Simulation summary

Calculations on a Mo dopant on an Ir site in trigonal IrGe₄ (space group P3₁21, no. 152) (sublattice concentration 1/6) with r2SCAN meta-GGA yield a lattice parameter a of 6.253 Å, a c lattice constant of 7.883 Å, a mean dopant-site bond length (CN = 8) of 2.584 Å and an atomic volume change ΔΩ/Ω_0 of 1.217 %.
With DFT (PBEsol), we obtain for Al substituting for Mg in Mg3Zr4 (space group P63/m) (1 in 12) a substitutional energy of -0.62 eV.
Calculations on neutral H at an interstitial site in tetragonal RhIrBaB₂ (space group I4̄m2, no. 119) (25-site supercell, all Δμ = 0 relative to the elemental phases) with PET-MAD-S 1.6 (machine-learned potential) yield an E_form of -0.62 eV.
With r²SCAN+D3(BJ), we obtain for monoclinic MoNbSe₂Te₂ (space group Cm, no. 8) an enthalpy of formation of -0.62 eV per atom.
With r2SCAN meta-GGA, we obtain for a Cr dopant on a Mo site in γ-MoC (space group P6̄m2, no. 187) (sublattice concentration 1/18) a substitutional energy of 0.97 eV.
Calculations on the (112̄0) face of trigonal Cd₃MgSTe₃ (space group P3m1, no. 156) (6.7 Å thick film) with N12-SX yield a calculated band gap of 2.75 eV.
Calculations on the (100) face of monoclinic SrBa₃ (space group C2/m, no. 12) (15.3 Å thick film) with r²SCAN+D3(BJ)+SOC yield a workfunction of 2.30 eV.
With PBEsol+DMFT, we obtain for As substituting for Se (next to 1 Cr, 3 Na and 2 Sc) in Na2ScCrSe4 (space group P2/m) (1 in 16) a largest local d moment surviving at long times in the paramagnet of 3.294 μ_B and a largest equal-time local magnetic moment of any d shell of 3.488 μ_B.
Calculations on a S dopant on a B site in tetragonal Mo₃B₂ (space group P4/mbm, no. 127) (sublattice concentration 1/12) with r2SCAN meta-GGA yield an electronic DOS in a window of about ±0.4 eV centered on the Fermi energy of 0.532 states/eV per atom.
With DD-r²SCANH, we obtain for a Mo dopant on a Mg site in chalcopyrite MgGeAs₂ (sublattice concentration 1/8) (remark: doubtful) a calculated widest DOS gap near the Fermi level E_F of 0.826 eV.
With DFT (PBEsol), we obtain for K2LiAlP2 (space group Ibam) an orientationally averaged effective hole mass (harmonic average) of 1.968 m0, a Hill-averaged shear modulus G_H of 20.85 GPa, a Hill-averaged Young's modulus of 50.98 GPa, an isotropic Poisson ratio (VRH) of 0.223, a speed of sound (longitudinal, polycrystalline) of 5.230 km s⁻¹ and a S-wave velocity of the polycrystalline material of 3.123 km s⁻¹.
With r2SCAN meta-GGA, we obtain for the (0001) face of rhombohedral Sn₄Co₃ (space group R3̄m, no. 166) (8.8 Å thick film) a mean nearest-neighbour distance of 2.515 Å, a slab thickness between the outermost nuclei of 6.850 Å and a shortest interatomic distance of 2.431 Å.
Calculations on a neutral As-on-Sb antisite (next to 4 In) in InAlAsSb (space group P3m1) (32-atom cell, from the pure elements) with optB88-vdW (remark: doubtful: it includes the strain energy of another functional's geometry) yield an E_form of -0.54 eV.
With r2SCAN meta-GGA, we obtain for a neutral native Ti interstitial in cubic TiMg₆O₈ (space group Fm3̄m, no. 225) (periodic cell with 30 atoms) (remark: doubtful) a net magnetic moment of the simulation cell (spin only) of 2 μ_B.
Calculations on a vanadium dopant on a Ta site in trigonal ReTaSi (space group P31m, no. 157) (sublattice concentration 1/9) with HSE06 hybrid DFT yield an electronic DOS in a window of about ±0.4 eV centered on the Fermi energy of 0.427 states/eV per atom.
With DFT (PBEsol), we obtain for trigonal CoMgK₂H₆ (space group P3̄m1, no. 164) an enthalpy of formation of -0.26 eV per atom.
With rMS-RPBEl, we obtain for the (001) face of orthorhombic MoTi₂Ge₆ (space group C222, no. 21) (6.7 Å thick film) (remark: doubtful: it includes the strain energy of another functional's geometry) a surface formation energy of 1.57 J/m².
With DFT (PBEsol), we obtain for the (010) face of monoclinic PtSeTe (space group C2/m, no. 12) (4.0 Å thick film) an electronic DOS in a window of about ±0.2 eV centered on the Fermi energy of 0.446 states/eV per atom.
With rVV10, we obtain for an ultrathin sheet of trigonal SnHf₂S₆ (space group P3̄1m, no. 162) (3-layer-thick film) an E_vac − E_CBM of 6.12 eV.
With DFT-LDA, we obtain for tetragonal Tl₅Te₂Br (space group I4/mcm, no. 140) a calculated HOMO-LUMO gap of 0.000 eV.
Calculations on an ultrathin sheet of trigonal PtLi₂Br₆ (space group P3̄1m, no. 162) (2-layer-thick film) with DFT-LDA yield an ionization energy of 7.13 eV.
With MVS, we obtain for trigonal TaHfVC₃ (space group P3m1, no. 156) an electronic DOS in a window of about ±0.4 eV centered on the Fermi energy of 0.286 states/eV per atom.
Calculations on the (110) face of orthorhombic Zn₂Lu (space group Imma, no. 74) (5.5 Å thick film) with HISS yield an electronic DOS in a window of about ±0.2 eV centered on the Fermi energy of 0.554 states/eV per atom.
With r2SCAN meta-GGA, we obtain for the (112̄0) face of rhombohedral Au₂MgCa (space group R3̄m, no. 166) (9.3 Å thick film) a mean nearest-neighbour distance of 2.821 Å, a slab thickness between the outermost nuclei of 6.925 Å and a shortest interatomic distance of 2.724 Å.